Calculated properties

initial complex of Ni(CH3)Cl with Al(CH3)3 on the gas-phase ligand-exchange pathway to Ni(CH3)2 + Al(CH3)2Cl, triplet multiplicity / ωB97X-D3(BJ) / entropy minus the summed entropies of the isolated reactants, all at 1 bar and 298 K -192.3 J/(mol K) / internuclear distance R(Ni–Al) of the additional bond between the two reactant fragments 2.23 Å / Mayer bond order of the extra nickel–aluminum bond connecting the two reactant fragments 0.39 / internuclear distance R(Ni–C) of the additional bond between the two reactant fragments 2.25 Å / Mayer bond order of the extra nickel–carbon bond connecting the two reactant fragments 0.46 / internuclear distance R(C–Al) of the additional bond between the two reactant fragments 2.07 Å
the product complex of the gas-phase silylation SnCl2 + Si2Cl6 → Sn(SiCl3)Cl + SiCl4, singlet / ωB97X-D3(BJ) / entropy minus the summed entropies of the isolated reactants, all at 1 bar and 298 K -157.6 J/(mol K) / internuclear distance R(Sn–Cl) of the additional bond between the two reactant fragments 3.15 Å / Mayer bond order of the extra tin–chlorine bond connecting the two reactant fragments 0.15 / Hirshfeld partial charge summed over the first reactant's atoms -0.02 e
the reactant complex of the gas-phase protolysis Al(CH3O)2(CH3) + CH3OH → Al(CH3O)3 + CH4, singlet / ωB97X-D3(BJ) / entropy minus the summed entropies of the isolated reactants, all at 1 bar and 298 K -158.5 J/(mol K) / Hirshfeld partial charge summed over the first reactant's atoms -0.27 e
reactant complex of the gas-phase ligand exchange Cu(iPr-amd) + SiH2Cl2 → CuH + SiHCl2N(C(CH3)(NCH(CH3)2))(CH(CH3)2), singlet; iPr-amd: N,N'-diisopropylacetamidinate / ωB97X-D3(BJ) / entropy minus the summed entropies of the isolated reactants, all at 1 bar and 298 K -191.9 J/(mol K) / internuclear distance R(Cu–Cl) of the additional bond between the two reactant fragments 2.20 Å / Mayer bond order of the extra copper–chlorine bond connecting the two reactant fragments 0.59 / Hirshfeld partial charge summed over the first reactant's atoms 0.33 e
RuCl4·HN(CH3)2 adduct preceding gas-phase protolysis to Ru(N(CH3)2)Cl3 and HCl, total electron spin 0 / ωB97X-D3(BJ) (remark: a ground state's spin is unsure; spin-contaminated) / entropy minus the summed entropies of the isolated reactants, all at 1 bar and 298 K -172.0 J/(mol K)
product complex of the gas-phase protolysis Rh(CH2CHCHCH2)Cp + CH3OH → Rh(CH2CHCHCH2)(CH3O) + CpH, total electron spin 0 / ωB97X-D3(BJ) / entropy minus the summed entropies of the isolated reactants, all at 1 bar and 298 K -162.6 J/(mol K) / Hirshfeld partial charge summed over the first reactant's atoms 0.27 e
reactant complex of the gas-phase oxidative addition Rh(hfac)(CO) + HCl → RhH(hfac)Cl(CO), singlet; hfac: hexafluoroacetylacetonate / ωB97X-D3(BJ) / entropy minus the summed entropies of the isolated reactants, all at 1 bar and 298 K -141.4 J/(mol K) / Hirshfeld partial charge summed over the first reactant's atoms -0.21 e
initial complex of AlH2Cl with BH3 on the gas-phase ligand-exchange pathway to AlH3 + BH2Cl, total electron spin 0 / ωB97X-D3(BJ) / entropy minus the summed entropies of the isolated reactants, all at 1 bar and 298 K -136.5 J/(mol K) / internuclear distance R(Al–B) of the additional bond between the two reactant fragments 2.14 Å / Mayer bond order of the extra aluminum–boron bond connecting the two reactant fragments 0.40 / internuclear distance R(H–B) of the additional bond between the two reactant fragments 1.29 Å / Mayer bond order of the extra hydrogen–boron bond connecting the two reactant fragments 0.52 / Hirshfeld partial charge summed over the first reactant's atoms 0.17 e
intermediate minimum on the potential energy surface for the gas-phase ligand exchange HfF4 + Ga(CH3)3 → Hf(CH3)F3 + Ga(CH3)2F, on the singlet surface, new bonds made with the old ones still present / ωB97X-D3(BJ) / entropy minus the summed entropies of the isolated reactants, all at 1 bar and 298 K -164.7 J/(mol K) / internuclear distance R(Hf–Ga) of the additional bond between the two reactant fragments 2.78 Å / Mayer bond order of the extra hafnium–gallium bond connecting the two reactant fragments 0.12 / internuclear distance R(Hf–C) of the additional bond between the two reactant fragments 2.72 Å / Mayer bond order of the extra hafnium–carbon bond connecting the two reactant fragments 0.24 / Hirshfeld partial charge summed over the first reactant's atoms -0.23 e
pre-reaction complex of the gas-phase protolysis Hf(NH2)2F2 + NH3 → Hf(NH2)3F + HF, total electron spin 0 / ωB97X-D3(BJ) / entropy minus the summed entropies of the isolated reactants, all at 1 bar and 298 K -140.6 J/(mol K) / Hirshfeld partial charge summed over the first reactant's atoms -0.26 e
product complex of the gas-phase ligand exchange Ni(CH2CHCH2)Cp + Al(N(CH3)2)3 → Ni(N(CH3)2)Cp + Al(CH2CHCH2)(N(CH3)2)2, total electron spin 0 / ωB97X-D3(BJ) / entropy minus the summed entropies of the isolated reactants, all at 1 bar and 298 K -192.6 J/(mol K) / internuclear distance R(Ni–N) of the additional bond between the two reactant fragments 1.95 Å / Mayer bond order of the extra nickel–nitrogen bond connecting the two reactant fragments 0.57 / Hirshfeld partial charge summed over the first reactant's atoms -0.12 e / absolute net spin population of the first-reactant fragment 0.00
initial complex of ScCl3 with GeH4 on the gas-phase ligand-exchange pathway to ScHCl2 + GeH3Cl, total electron spin 0 / ωB97X-D3(BJ) / entropy minus the summed entropies of the isolated reactants, all at 1 bar and 298 K -110.3 J/(mol K) / internuclear distance R(Sc–Ge) of the additional bond between the two reactant fragments 3.15 Å / Mayer bond order of the extra scandium–germanium bond connecting the two reactant fragments 0.22 / Hirshfeld partial charge summed over the first reactant's atoms -0.23 e
pre-reactive complex for the oxidative addition reaction Ru(CH2CHCH2)2 + H2O → RuH(CH2CHCH2)2(OH) in the gas phase, total electron spin 0 / ωB97X-D3(BJ) / entropy minus the summed entropies of the isolated reactants, all at 1 bar and 298 K -139.5 J/(mol K) / Hirshfeld partial charge summed over the first reactant's atoms -0.17 e
reactant complex of the gas-phase protolysis Mo((CH3)3CN)2(N(CH3)2)2 + HCOOH → Mo((CH3)3CN)2(N(CH3)2)(HCOO) + HN(CH3)2, total electron spin 0 / ωB97X-D3(BJ) / entropy minus the summed entropies of the isolated reactants, all at 1 bar and 298 K -180.2 J/(mol K) / Hirshfeld partial charge summed over the first reactant's atoms 0.12 e
gas-phase PtH3F3 + AlH3 ligand-exchange product complex before dissociation into PtH4F2 and AlH2F, triplet multiplicity / ωB97X-D3(BJ) (remark: a species has a lower, rearranged form) / entropy minus the summed entropies of the isolated reactants, all at 1 bar and 298 K -141.7 J/(mol K)
reactant complex of the gas-phase ligand exchange Hf(N(CH3)2)3Cp + Al(CH3)3 → Hf(N(CH3)2)2(CH3)Cp + Al(N(CH3)2)(CH3)2, total electron spin 0 / ωB97X-D3(BJ) / entropy minus the summed entropies of the isolated reactants, all at 1 bar and 298 K -228.2 J/(mol K) / Hirshfeld partial charge summed over the first reactant's atoms 0.35 e
gas-phase Co(CH2CHCH2)(CO)3 + Al(C2H5)3 ligand-exchange product complex before dissociation into Co(C2H5)(CO)3 and Al(CH2CHCH2)(C2H5)2, total electron spin 0 / ωB97X-D3(BJ) / entropy minus the summed entropies of the isolated reactants, all at 1 bar and 298 K -209.9 J/(mol K) / internuclear distance R(Co–Al) of the additional bond between the two reactant fragments 2.46 Å / Mayer bond order of the extra cobalt–aluminum bond connecting the two reactant fragments 0.45 / internuclear distance R(C–Al) of the additional bond between the two reactant fragments 2.65 Å / Mayer bond order of the extra carbon–aluminum bond connecting the two reactant fragments 0.13 / Hirshfeld partial charge summed over the first reactant's atoms 0.11 e
pre-reaction complex of the gas-phase protolysis Ti(OH)2I2 + H2O → Ti(OH)3I + HI, total electron spin 0 / ωB97X-D3(BJ) / entropy minus the summed entropies of the isolated reactants, all at 1 bar and 298 K -141.9 J/(mol K) / Hirshfeld partial charge summed over the first reactant's atoms -0.17 e
pre-reaction complex of the gas-phase protolysis SiH2I2 + HN(CH3)2 → SiHI2N(CH3)2 + H2, total electron spin 0 / ωB97X-D3(BJ) / entropy minus the summed entropies of the isolated reactants, all at 1 bar and 298 K -161.8 J/(mol K) / Hirshfeld partial charge summed over the first reactant's atoms -0.27 e
HfCl4·CH3CH(CH3)OH adduct preceding gas-phase protolysis to Hf(CH3CH(CH3)O)Cl3 and HCl, total electron spin 0 / ωB97X-D3(BJ) / entropy minus the summed entropies of the isolated reactants, all at 1 bar and 298 K -162.9 J/(mol K) / Hirshfeld partial charge summed over the first reactant's atoms -0.25 e
the reactant complex of the gas-phase protolysis Ta(NH2)I4 + NH3 → Ta(NH2)2I3 + HI, singlet / ωB97X-D3(BJ) / entropy minus the summed entropies of the isolated reactants, all at 1 bar and 298 K -138.9 J/(mol K) / Hirshfeld partial charge summed over the first reactant's atoms -0.22 e
gas-phase WOF4 + SiCl(CH3)3 ligand-exchange product complex before dissociation into WOClF3 and SiF(CH3)3, total electron spin 0 / ωB97X-D3(BJ) / entropy minus the summed entropies of the isolated reactants, all at 1 bar and 298 K -150.5 J/(mol K) / Hirshfeld partial charge summed over the first reactant's atoms -0.14 e
gas-phase RuF5 + TiCl4 ligand-exchange product complex before dissociation into RuClF4 and TiCl3F, S = 3/2 / ωB97X-D3(BJ) / entropy minus the summed entropies of the isolated reactants, all at 1 bar and 298 K -159.5 J/(mol K) / internuclear distance R(Ru–Cl) of the additional bond between the two reactant fragments 2.39 Å / Mayer bond order of the extra ruthenium–chlorine bond connecting the two reactant fragments 0.65 / internuclear distance R(F–Ti) of the additional bond between the two reactant fragments 2.01 Å / Mayer bond order of the extra fluorine–titanium bond connecting the two reactant fragments 0.36 / Hirshfeld partial charge summed over the first reactant's atoms -0.19 e
gas-phase intermediate on the protolysis route from PtF6 + CH3OH to Pt(CH3O)F5 + HF, triplet, whose only reacting bonds are the old Pt-F and the new H-F / ωB97X-D3(BJ) / entropy minus the summed entropies of the isolated reactants, all at 1 bar and 298 K -78.7 J/(mol K) / Hirshfeld partial charge summed over the first reactant's atoms -0.23 e / total spin population on the atoms of the first reactant 1.00
pre-reactive complex for the oxidative addition reaction RuH2(PF3)3 + HI → RuH3I(PF3)3 in the gas phase, total electron spin 0 / ωB97X-D3(BJ) / entropy minus the summed entropies of the isolated reactants, all at 1 bar and 298 K -148.3 J/(mol K) / Hirshfeld partial charge summed over the first reactant's atoms -0.21 e
product-side complex along the gas-phase abstraction path from VOCl3 + SiCl3 to VOCl2 + SiCl4, spin multiplicity 2 / ωB97X-D3(BJ) / entropy minus the summed entropies of the isolated reactants, all at 1 bar and 298 K -156.4 J/(mol K) / internuclear distance R(V–Cl) of the additional bond between the two reactant fragments 2.45 Å / Mayer bond order of the extra vanadium–chlorine bond connecting the two reactant fragments 0.42 / Hirshfeld partial charge summed over the first reactant's atoms -0.33 e / total spin population on the atoms of the first reactant 0.98
the reactant complex of the gas-phase insertion NiCl2 + SiCl2 → Ni(SiCl3)Cl, triplet / ωB97X-D3(BJ) / entropy minus the summed entropies of the isolated reactants, all at 1 bar and 298 K -150.3 J/(mol K) / internuclear distance R(Ni–Cl) of the additional bond between the two reactant fragments 2.37 Å / Mayer bond order of the extra nickel–chlorine bond connecting the two reactant fragments 0.47 / Hirshfeld partial charge summed over the first reactant's atoms -0.06 e / total spin population on the atoms of the first reactant 1.88
reactant complex of the gas-phase ligand exchange TaBr5 + Al(N(CH3)2)3 → Ta(N(CH3)2)Br4 + Al(N(CH3)2)2Br, total electron spin 0 / ωB97X-D3(BJ) / entropy minus the summed entropies of the isolated reactants, all at 1 bar and 298 K -177.8 J/(mol K) / internuclear distance R(Ta–H) of the additional bond between the two reactant fragments 2.12 Å / Mayer bond order of the extra tantalum–hydrogen bond connecting the two reactant fragments 0.17 / Hirshfeld partial charge summed over the first reactant's atoms 0.06 e
product complex of the gas-phase protolysis RuOF4 + (CH3)3CNH2 → RuO((CH3)3CNH)F3 + HF, total electron spin 0 / ωB97X-D3(BJ) / entropy minus the summed entropies of the isolated reactants, all at 1 bar and 298 K -153.5 J/(mol K) / internuclear distance R(F–H) of the additional bond between the two reactant fragments 1.94 Å / Mayer bond order of the extra fluorine–hydrogen bond connecting the two reactant fragments 0.12 / internuclear distance R(O–N) of the additional bond between the two reactant fragments 2.80 Å / Mayer bond order of the extra oxygen–nitrogen bond connecting the two reactant fragments 0.19 / Hirshfeld partial charge summed over the first reactant's atoms -0.25 e
an intermediate of the gas-phase insertion HfF4 + SiHCl → Hf(SiHClF)F3, singlet, with both the old and the new bonds / ωB97X-D3(BJ) / entropy minus the summed entropies of the isolated reactants, all at 1 bar and 298 K -156.7 J/(mol K) / internuclear distance R(Hf–H) of the additional bond between the two reactant fragments 2.17 Å / Mayer bond order of the extra hafnium–hydrogen bond connecting the two reactant fragments 0.23 / internuclear distance R(Hf–Cl) of the additional bond between the two reactant fragments 2.62 Å / Mayer bond order of the extra hafnium–chlorine bond connecting the two reactant fragments 0.44 / Hirshfeld partial charge summed over the first reactant's atoms -0.12 e
pre-reaction complex of the gas-phase protolysis WCl5 + CH3CH2OH → W(CH3CH2O)Cl4 + HCl, spin multiplicity 2 / ωB97X-D3(BJ) / entropy minus the summed entropies of the isolated reactants, all at 1 bar and 298 K -156.8 J/(mol K) / Hirshfeld partial charge summed over the first reactant's atoms -0.26 e / total spin population on the atoms of the first reactant 0.98
the reactant complex of the gas-phase protolysis MoO2(OH)Cl + H2O → MoO2(OH)2 + HCl, singlet / ωB97X-D3(BJ) / entropy minus the summed entropies of the isolated reactants, all at 1 bar and 298 K -142.5 J/(mol K) / Hirshfeld partial charge summed over the first reactant's atoms -0.15 e